Simulation summary

compound, space group, system, theory, remark, result
diamond cubic Si, Fd-3m, "C on Si's site next to interstitial F, net spin 1 μB at charge 0 and 0 μB at charge -1, in a metastable form at charge -1", HISS, one charge is never the lowest (negative U); one charge would lose its carrier to a band; this method missed its lab check, transition level above valence band (0/-1) 1.55 eV; transition level below conduction band (0/-1) -0.13 eV
the gas-phase dissociative electron attachment e⁻ + NbF5(NMe3) → NbF5⁻ + NMe3, -, -, ωB97M-V//ωB97X-D3(BJ), not checked against measurements, thermochemical threshold energy at 0 K -0.63 eV
reaction Ni(iPr-dad)2* → Ni(iPr-dad)* + iPr-dad* on Ni/Si-terminated NiSi(111) precovered with 3.9 I per nm², -, "1.54 nm² cell, iPr-dad: 1,4-diisopropyl-1,4-diazabutadiene", harmonic transition-state theory on RPBE//rev-vdW-DF2, "a lower path may have been missed; any barrier to entering the layer is left out; may be too fast, as any rise to the separated fragments isn't counted", "log10 of the reaction probability per collision from the gas (300 °C, if the layer doesn't block it) -22.6"
β-Si₃N₄(0001) with NH₂ and NH coverages of 6.0 and 6.0 nm⁻², -, "band of the wag of BH2 bonded to B and N (mixed with the twist of BH2 bonded to B and N; the higher in wavenumber of 2 such; one mode per cell) at the reacting site after the step N-H* + B2H6 → N-B2H5* + H2, 1.5 nm² surface cell", r2SCAN+rVV10, the product may have lower forms, share of the named motion in the band 53 %
La atom inserted into amorphous MgSiO₃, -, "charge state q = +3, arithmetic mean over cells", r²SCAN, not checked against measurements; a learned potential made the glass; a lower path may be missing, barrier to migrate 10 Å from its lowest site 3.84 eV
atomic I adsorbed on Ru/Si-terminated CsCl-type RuSi(110) precovered with 14.4 Si per nm², -, supercell area of 0.97 nm², r2SCAN+rVV10//rev-vdW-DF2, the same calculation in rev-vdW-DF2 missed its lab check on clean surfaces; the surface itself rearranges, adsorption energy (negative if bound) -2.38 eV; change in adsorption energy from the clean surface (positive if weaker) 0.40 eV
diamond (C), -, "substitutional beryllium neighboring substitutional sulfur, net charge 0 e", r²SCAN, such values missed their lab check; one k-point can split like atoms by about 0.3 eV, initial-state C 1s binding-energy shift from the perfect crystal (mean over 3 atoms 2.0 Å from the defect's centre) -2.20 eV; initial-state C 1s binding-energy shift from the perfect crystal (mean over 3 atoms 2.2 Å from the defect's centre) 0.92 eV; initial-state C 1s binding-energy shift from the perfect crystal (mean over 5 atoms 2.7 Å from the defect's centre) 0.38 eV; initial-state C 1s binding-energy shift from the perfect crystal (mean over 3 atoms 3.1 Å from the defect's centre) -0.36 eV; initial-state C 1s binding-energy shift from the perfect crystal (mean over 2 atoms 3.4 Å from the defect's centre) 0.51 eV
tetragonal ordered AlSb₀.₅As₀.₅, "P4̄m2, tetragonal", "selenium-for-antimony substitution, ordered compound, μi set to the pure elements", rev-vdW-DF2 with HSE06 band edges, not checked against measurements, formation energy with Fermi level in mid gap -1.12 eV; most stable charge with Fermi level in mid gap 1 e
amorphous InGaZnO_x (In/Ga/Zn molar ratio 2/1/2), -, "In atom (bonded to 6 O at 2.15 to 2.41 Å), pristine, quenched model 7", r²SCAN, "such values missed their lab check, which had only other elements; a learned potential made the glass; the sign means little, as η is near 1", quadrupole coupling C_Q of ¹¹⁵In 151 MHz; field-gradient asymmetry η 0.97
hexagonal La₂O₃, -, "aluminum-for-lanthanum substitution neighboring a nitrogen-for-oxygen substitution, charge 0, spin 1/2, on the O site with 6 La at a mean 2.73 Å, about Cs symmetry, nucleus: La with 6 O at 2.39 to 2.74 Å and 1 N at 2.43 Å, 2.43 Å from the atom with the most spin", r2SCAN on HSE06 geometries, this charge is never the stable one; the isotropic part lacks core polarization, isotropic ¹³⁹La hyperfine coupling a 290 MHz; axial ¹³⁹La hyperfine coupling b (A∥ = a + 2b) 63.1 MHz
clean wurtzite ZnO(101̄0), -, "ordered monolayer of the carboxylic acid C19H38O2 (R-COOH → RCOO* + H*, R = octadecyl, H* on a surface anion), areal density 2.98 nm⁻², 1-molecule supercell", r2SCAN+rVV10 on rev-vdW-DF2 geometries, not checked against measurements, "reaction energy per molecule (from the uncoated surface and the gas, negative if favourable) -3.90 eV"
Al(CH3)3Br adsorbed on Al-terminated D023-ZrAl3(110), -, -, rev-vdW-DF2, -, shortest bond from adsorbate Br to surface Al 2.59 Å; Al-Br bond length within the adsorbate 2.82 Å; longest Al-C bond length within the adsorbate 1.99 Å
the reaction Al(CH3)3* → Al(CH3)2* + CH3* on Mo(110) precovered with 4.5 N(CH3)2 per nm², -, 1.12 nm² cell, RPBE//rev-vdW-DF2, "the layer rearranges into a higher form than its reference, and a lower one may exist; the barrier may be far too high, as the top wasn't joined to the reactant; no saddle, as the path falls straight to the products", energy of the proposed path's top relative to the gas-phase reactant 3.28 eV
cubic Ag, "Fm3̄m, cubic", "vacancy-trapped nitrogen, vacancy creation plus N insertion from a N₂ gas reservoir, N–Ag coordination number 5", r²SCAN, not checked against measurements; a site further from the vacancy may bind it more, solution energy (without zero-point energy) 3.89 eV; solution energy (with zero-point energy) 3.88 eV
gallium arsenide GaAs, -, "molybdenum interstitial, N↑ − N↓ equivalent to 2 μB at q = +2 and 1 μB at q = +1", HSE06, such energies were too low in their lab check, vertical emission energy if radiative (electron capture at charge +2) 0.82 eV; vertical photoionization energy (electron release from charge +1) 1.13 eV; vertical emission energy if radiative (hole capture at charge +1) 0.22 eV; vertical photoionization energy (hole release from charge +2) 0.53 eV
cubic ordered In₀.₂₅Al₀.₇₅P, "P4̄3m, cubic", "strontium-for-indium substitution, ordered alloy, under the most favorable growth conditions for the defect, Δμ_Sr = -2.39 eV and Δμ_In = -0.52 eV relative to the elemental phases", r2SCAN with HSE06 band edges, not checked against measurements, formation energy with Fermi level at valence band top (charge +3) 2.82 eV; formation energy with Fermi level at valence band top (charge +2) 2.69 eV; formation energy with Fermi level at valence band top (charge +1) 2.96 eV; formation energy with Fermi level at valence band top (charge -1) 4.00 eV; formation energy with Fermi level in mid gap 2.80 eV
intermediate species in the vapor-phase ligand exchange of AlF₃ with BBr₃ producing AlBrF₂ and BBr₂F, -, "spin singlet, original and newly formed bonds coexisting", PW6B95-D3(BJ)//ωB97X-D3(BJ), not checked against measurements, enthalpy at 298 K relative to the separated reactants -71.1 kJ/mol
amorphous InGaZnO_x (In/Ga/Zn molar ratio 3/2/1), -, "O atom (bonded to 1 Ga and 2 Zn; 2.96 Å from the defect) at interstitial H (charge -1; as a hydroxyl; nearest metals Zn at 2.2 Å, Zn at 2.4 Å, Zn at 2.5 Å, In at 3.0 Å and In at 3.1 Å)", LAK on r2SCAN geometries, "such values missed their lab check; a learned potential made the glass; the structure isn't a minimum in HSE06; it may ionize in a larger cell; metals trap two of the electrons, and in HSE06 such forms are almost never as stable as charge +1", quadrupole coupling C_Q of ¹⁷O 4.05 MHz
H interstitial near the Al₂O₃/Al₀.₂₅Ga₀.₇₅N(0001) interface, -, "2.4 Å into the Al0.25Ga0.75N from interface 2, the N face, (000-1), of Al0.25Ga0.75N against Al2O3, bonded to 1 N at charge +1, bonded to 2 Al + 1 Ga at charge -1", TASK, one site in one model; a metastable level in HSE06; the same calculation in HSE06 missed its lab check, transition level above valence band of Al0.25Ga0.75N (0/-1) 1.38 eV
amorphous In₂O₃ (a-In₂O₃), -, "In atom (bonded to 5 O; 3.76 Å from the defect) at an O vacancy (charge +2; the missing O was bonded to 4 In; nearest metals In at 2.4 Å, In at 2.4 Å, In at 2.4 Å, In at 2.5 Å and In at 3.1 Å)", r²SCAN, "such values missed their lab check, which had only other elements; a learned potential made the glass", quadrupole coupling C_Q of ¹¹⁵In 265 MHz; field-gradient asymmetry η 0.11
H-covered InP(001)-2×2, -, "reaction GaCl3(g) + H* → GaCl2* + HCl(g) (exchange with a surface group; the molecule's Cl atom bonds to the surface group's H atom, and the rest of the molecule stays on the surface) at a surface P atom, one H on each dimer, 1.39 nm² cell", RPBE//r2SCAN+rVV10, not checked against measurements, "adsorption energy before reaction (negative if bound) -0.77 eV; reaction energy (from the separated reactants to the separated products) 0.63 eV; reaction energy (from the separated reactants to the adsorbed products, before desorption) 0.64 eV; desorption energy of the gaseous product 0.00 eV"
wurtzite AlN, P63mc, "Pt on Al's site, net spin 3 μB at charge 0 and 2 μB at charge -1", r²SCAN, such values missed their lab check, emission width at 0 K (electron capture at charge 0) 0.40 eV; emission width at 0 K (hole capture at charge -1) 0.42 eV
amorphous In-Ga-Zn oxide (In:Ga:Zn = 5:1:6), -, "O atom (bonded to 2 In and 2 Zn; 2.97 Å from the defect) at an O vacancy holding one H (charge -1; as H on metal; the missing O was bonded to 1 In and 2 Zn; nearest metals Zn at 1.9 Å, Zn at 2.0 Å, In at 2.4 Å, In at 2.7 Å and Zn at 2.8 Å)", LAK on r2SCAN geometries, "such values missed their lab check; a learned potential made the glass; metals trap two of the electrons, and in HSE06 such forms are almost never as stable as charge +1; the sign means little, as η is near 1", quadrupole coupling C_Q of ¹⁷O 2.53 MHz
reaction HfF4(g) + 3/2 (CH3)3CNH2(g) → HfN(s) + CH3C(CH2)CH3(g) + 1/2 CH3C(CH3)NH(g) + 1/4 C2H4(g) + 4 HF(g), -, -, RPBE//rev-vdW-DF2, "this method missed its lab check, putting depositions too far uphill", electronic reaction energy 5.37 eV; reaction free energy with each gas at 1 bar (200 °C) 2.97 eV; reaction free energy with each gas at 1 bar (300 °C) 2.52 eV; reaction free energy with each gas at 1 bar (400 °C) 2.08 eV
pre-reactive complex in the gas-phase reaction of MoF₅ with (CH₃)₃CNH₂ forming Mo((CH₃)₃CNH)F₄ and HF, -, S = 1/2, ωB97M-V//ωB97X-D3(BJ), not checked against measurements, enthalpy at 298 K relative to the separated reactants -152.4 kJ/mol
a bilayer of GaSe-type GaInSe2 (Se-Ga-In-Se from the bottom) midway between AbbA BaaB and AbbA CbbC stacking, -, "sites lettered from the bottom, anions in capitals", HSE06-D3(BJ) on r2SCAN+rVV10 geometries, not checked against measurements, electrostatic potential step (vacuum above minus below) -490.8 mV
reaction Ir(C2H4)2(Cp)* → Ir(C2H4)(Cp)* + C2H4* on Si-terminated IrSi(011) (axes b < a < c), -, -, harmonic transition-state theory on RPBE//rev-vdW-DF2, the saddle has no imaginary mode on a rigid slab, "log10 of the backward rate constant in s⁻¹ (300 °C, per site at unit coverages) -0.1; log10 of the reaction probability per collision from the gas (300 °C) -10.5"
amorphous In-Zn mixed oxide with a molar In-to-Zn ratio of 1:5, -, "Zn atom (bonded to 4 O at 1.92 to 2.05 Å), pristine, quenched model 5", HSE06 on r2SCAN geometries, such values missed their lab check; a learned potential made the glass, quadrupole coupling C_Q of ⁶⁷Zn 17.2 MHz
bare (001) surface of monoclinic ZrO₂, -, "etch step *Zr + *OH + HCl(g) → *Zr-Cl + H2O(g) (HCl turning OH into H2O; once the site has reacted with 1 HCl), cell area 1.07 nm²", transition-state theory on rev-vdW-DF2//r2SCAN+rVV10, "not checked against measurements; a lower path may exist; the reference surface relaxed to a lower form; the surface is metastable, as it has a lower form; this method's largest rise lies between other states", "log10 of the rate constant of crossing the barrier in s⁻¹ (from the adsorbed state, 25 °C) 6.9; log10 of the rate constant of crossing the barrier in s⁻¹ (from the adsorbed state, 250 °C) 9.0; log10 of the rate constant of crossing the barrier in s⁻¹ (from the adsorbed state, 600 °C) 10.1"
adsorbate-free β-Ga₂O₃(010), -, "N atom (bonded to 2 C and Hf, and to Ga of the surface; N-C 1.49 to 1.50 Å, N-Hf 2.22 Å, N-surface Ga 2.02 Å) of intact adsorbed Hf(NMe2)4, surface coverage 0.73 nm⁻²", HSE06 ΔSCF on r2SCAN+rVV10 geometries, "its lab check passed, but had no case like this; the surface is metastable, as it has a lower form; partly dissociated, with a bond stretched by over 18%; a bond of the surface opens", "core-level N 1s binding energy (from the vacuum level of the adsorbate-free surface, calibrated to one measured line) 404.94 eV"
reaction Rh(acac)(cod)* + O* → Rh(cyclo[CCH2CH2CHCHCH2CH2CH])(acac)* + OH* on Rh(100), -, "acac: acetylacetonate, cod: 1,5-cyclooctadiene", RPBE//rev-vdW-DF2, -, activation barrier from the separately adsorbed reactants 0.56 eV
near-interface Si dangling-bond defect in Si₂N₂O/Si(001) (three Si neighbors) after substitution of B for the undercoordinated atom, -, "d_int = 1.0 Å (in Si, from interface #2)", TASK, one site in one model; shallow levels aren't counted, stable charge with the Fermi level at the VBM of Si 0.00 e; stable charge with the Fermi level at the CBM of Si -1 e